Simulation summary

an interfacial As dangling bond backed by two Ga and one Al, with F added, in Al$_{2}$O$_{3}$ on As-terminated GaAs(001) (in GaAs, 1.0 Å from the lower As-terminated GaAs(001)/Al$_{2}$O$_{3}$ interface (no. 2)) was studied in TASK (remark: one site in one model; a lower structure may be missing; the passivant doesn't stay bonded at the defect; includes a wider rearrangement of the stack; the defect moves or rebonds away from this site; the same calculation in HSE06 missed its lab check), where its trap energy E$_{T}$ − E$_{V}$ for the -1/-2 transition, with respect to the GaAs valence band equals 0.77 eV.